Calculated properties

Calculations on the (001) surface of scandium digermanide (space group #63) (5.7 Å film) with HSE06 yield an average DOS within approximately ±0.2 eV of the Fermi level of 0.354 states/eV per atom.

Calculations on the (10-10) surface of Sn1 Ti1 Zr1 (space group #189) (19.3 Å film) with HSE06 yield an average DOS within approximately ±0.2 eV of the Fermi level of 0.563 states/eV per atom.

With PBEsol, we obtain for the (010) surface of As1 Mg1 Ni2 (space group #63) (4.8 Å film) an average DOS within approximately ±0.2 eV of the Fermi level of 0.525 states/eV per atom.

With PBEsol, we obtain for a (100) film of Au3CuIn (about 8 Å thick (on the ordered crystal's own axes), with Ag for the outermost In) (remark: doubtful) an average DOS within approximately ±0.2 eV of the Fermi level of 0.334 states/eV per atom.